First-principles data

Q: What does r²SCAN give for the defect pair formed by two off-centre F-on-Mo substitutionals in Mo (Im3̄m) (108-site supercell, F pair at 2.20 Å on lattice sites 2.73 Å apart, no neighbours of the host in common, 3 Mo neighbours per F) (remark: this method missed its lab check on indium's pairs in Cu and Ag; may include binding to the vacancy beside F; the interaction reaches far, so further shells and periodic images may matter)?
A: The binding energy (positive if they attract) is 1.517 eV.

Q: What does r2SCAN+rVV10 give for the reaction Y-O-H* + LaCp3 → Y-O-La(C5H5)2* + CpH (next cycle's ligand exchange; following O-H* + YCp3 → O-Y(C5H5)2* + CpH and then O-Y(C5H5)2* + H2O → O-Y(C5H5)(OH)* + CpH and then O-Y(C5H5)(OH)* + H2O → O-Y(OH)2* + CpH; the grafted Y is bonded to three O and one OH of the surface) on SiO₂(101) (α-cristobalite, 4.9 single silanols/nm²) (lateral cell size 1.63 nm²) (remark: this method missed its lab check on barriers; a surface group had already gained or lost an atom, unlike in the equation; the starting fragment isn't quite the equation's)?
A: The activation barrier (from the adsorbed state) is 1.15 eV, the transition-state energy (relative to the separated reactants) is -0.82 eV, the reverse barrier (from the adsorbed products) is 0.20 eV and the overall barrier (largest rise from any state to a later one, desorption included) is 1.74 eV.